When a neutral Vac_{P} center in antimony monophosphide [R3m, rhombohedral] (32-atom supercell) is calculated with r2SCAN+D3(BJ), the mean outward displacement of first-shell atoms from the defect site is -0.161 Å and the largest displacement magnitude among host-lattice atoms is 0.180 Å.

Measurements on Cs2CeCl6 (phase not stated) find a formation enthalpy of -1974.1 kJ/mol (298 K). We ran OFR2 on Cs2CeCl6 [P-3m1] and found that its E_form is -2.2 eV atom⁻¹.

When the Ca-Mg-Y-Zn compound CaMgYZn [F-43m, cubic] is calculated with DFT (PBEsol), the electronic DOS in a window of about ±0.2 eV centered on the Fermi energy is 0.758 states/eV per atom, the avg. Fermi velocity vF is 4.036 10⁵ m/s, the Hill-averaged shear modulus GH is 24.34 GPa, the Hill Young's modulus EH is 61.12 GPa, the c11 is 59.94 GPa and the c12 is 32.59 GPa.

Experimentally, undoped AgAlO2 (β, cristobalite type) has a band gap of 2.95 eV. We ran HSE06 hybrid DFT on a Pt_{Al} center in 2H delafossite silver aluminum oxide (substituted fraction x = 1/8) (remark: doubtful: the moment doesn't fit the electron count, so bands are partly filled on this k-mesh) and found that its calculated largest spacing between adjacent energy levels near the Fermi level is 2.113 eV, its calculated HOMO-LUMO energy gap ΔEHL is 0.000 eV, its total spin magnetic moment of the cell is 0.778 μ_B and its highest spin magnetic moment among all atomic sites is 0.262 μ_B.

We ran DFT (PBEsol) on the (100) surface of hafnium titanium sulfide (HfTiS4) [P21, monoclinic] (film thickness 11.6 Å) and found that its E_vac − E_CBM is 5.6 eV.

When the (11-20) surface of gold tin antimonide (AuSn2Sb) [R3m, rhombohedral] (film thickness 4.1 Å) is calculated with DFT (PBEsol), the work function φ is 4.7 eV.

We ran PBEsol+SOC on Cu substituting for In in InNbO4 [P2/c] (25% Cu) and found that its total spin magnetic moment of the cell is 1.996 μ_B, its highest spin magnetic moment among all atomic sites is 0.869 μ_B and its largest absolute orbital contribution to an atom's magnetic moment is 0.090 μ_B.

When the (11-20) surface of Ba2AuO2I [R-3m] (8.7 Å film) is calculated with revTPSS, the ionization potential (IP) is 3.7 eV.

We ran rVV10 on a freestanding sheet of PbBi2Po4 [R-3m, rhombohedral] (1 layer thick) and found that its cleaving energy is 0.5 J/m^2.

When a slab cut parallel to the (0001) plane of iridium (thickness of about 13 Å, with substitution of the outermost Ir by Pd) is calculated with PBEsol+DMFT, the highest long-lived on-site d-electron moment in the paramagnetic (PM) phase is 0.047 μ_B, the maximum equal-time d-shell moment is 0.723 μ_B and the quasiparticle mass renormalization is 1.028.

We ran DFT (PBEsol) on GaAl3PSb3 [R3m, rhombohedral] and found that its V/N is 27 Å³/atom.

We ran DFT (PBEsol) on Na4In4AsP3 [P1] and found that its V/N is 25 Å³/atom.

We ran DFT (PBEsol) on Ag substituting for Mg in MgMnP [P4/nmm] (1 in 8) and found that its substitution energy is 0.8 eV.

When a neutral Vac_{Ti} center (site 1 of 2) in zirconium titanium chromium nitride (Zr2Ti2CrN5) [I4mm, tetragonal] (50-atom supercell) is calculated with r2SCAN+rVV10 (remark: not the ground state; doubtful), the total spin magnetic moment of the cell is 12.99 μ_B.

When a neutral Vac_{Sr} center in Sr-Pd-Ag compound SrPd4Ag [F-43m, cubic] (24-atom supercell) is calculated with HSE06 hybrid DFT, the electronic DOS in a window of about ±0.4 eV centered on the Fermi energy is 0.486 states/eV per atom.

We ran r2SCAN meta-GGA on copper aluminum gallium telluride (Cu4AlGa3Te8) [C2, monoclinic] and found that its mean nearest-neighbour (NN) distance of gallium for a coordination number of 4 is 2.649 Å and its mean nearest-neighbour (NN) distance of aluminum for a coordination number of 4 is 2.639 Å.

In experiments on CuPbAsS3 (Pmn21), the band gap is 1.33 eV (295 K). We ran r2SCAN meta-GGA on seligmannite (CuPbAsS3) and found that its calculated largest spacing between adjacent energy levels near the Fermi level is 1.045 eV and its calculated HOMO-LUMO energy gap ΔEHL is 1.045 eV.

We ran r2SCAN meta-GGA on a Sn_{Sb} center in strontium manganese antimonide (SrMn2Sb2) [P-3m1, trigonal] (substituted fraction x = 1/12) (remark: doubtful) and found that its total spin magnetic moment of the cell is 0.332 μ_B and its highest spin magnetic moment among all atomic sites is 4.375 μ_B.

When AlGa3S4I4 [Cm, monoclinic] is calculated with r2SCAN+D3(BJ), the E_form is -0.9 eV atom⁻¹.

We ran HSE06 hybrid DFT on the (010) surface of WMoGe4 [Cmmm] (4.1 Å film) (remark: doubtful) and found that its work function φ is 4.5 eV.

We ran HISS on the Ti-Mn-Ga compound TiMn2Ga5 [I4/mmm, tetragonal] and found that its net magnetization is 0.8 Bohr magnetons per atom.

We ran HSE12s on the (100) Cs2MoOCl5 surface [I4mm, tetragonal] (film thickness 10.7 Å) and found that its net magnetization is 0.1 Bohr magnetons per atom.

When a Bi_{Pb} center (site 1 of 6) in Pb6SSe3Te2 [Pmm2, orthorhombic] (substituted fraction x = 1/24) is calculated with r2SCAN-L (remark: doubtful: it includes the strain energy of another functional's geometry), the substitution energy is 0.9 eV.

When the Cr-Fe-Co compound CrFeCo2 [I-4m2, tetragonal] is calculated with MACE-MPA-0 (machine-learned potential), the lowest q = 0 optical phonon frequency ν_opt (minus sign if imaginary) is 122.4 cm^-1.

When silver bismuth aluminum sulfide (Ag2BiAlS4) [Pmn21, orthorhombic] is calculated with HSE06 hybrid DFT, the E_form is -0.6 eV atom⁻¹.

We ran HISS on the (110) surface of NaMnSi2O6 [C2/c] (12.6 Å film) and found that its highest spin magnetic moment among all atomic sites is 3.505 μ_B.

We ran DFT-LDA on barium ruthenium nickel oxide (Ba3Ru2NiO9) [P-3m1, trigonal] (remark: not the ground state) and found that its electronic DOS in a window of about ±0.4 eV centered on the Fermi energy is 1.000 states/eV per atom and its highest spin magnetic moment among all atomic sites is 0.001 μ_B.

When potassium copper hydride (KCuH2) [C2/m, monoclinic] is calculated with r2SCAN meta-GGA, the calculated Eg (direct) is 1.792 eV.

We ran HSE06 hybrid DFT on an Ag_{Sc} center in wolframite-type scandium orthotantalate (12.5% Ag-doped) and found that its cell length a is 4.799 Å, its cell parameter along the b axis is 5.698 Å, its length of lattice vector c is 5.117 Å, its ⟨dNN⟩ (dopant site, 6-fold coordination) is 2.152 Å and its per-atom volume change ΔV/V0 is 0.354 %.

We ran revTPSS on Nb4Co4Si3Ge [P-43m, cubic] and found that its E_form is -0.6 eV atom⁻¹.

When the (100) surface of rubidium lithium zinc oxide (RbLiZnO2) [C2/m, monoclinic] (film thickness 14.3 Å) is calculated with HSE06 hybrid DFT, the mean nearest-neighbour distance is 2.124 Å, the slab thickness between the outermost nuclei is 13.32 Å and the shortest interatomic distance is 1.732 Å.

When Ge substituting for Ga (site 1 of 3) in Ca3Ga5 [P21/m] (1 in 20) is calculated with N12 (remark: doubtful: it includes the strain energy of another functional's geometry), the substitution energy is -0.2 eV.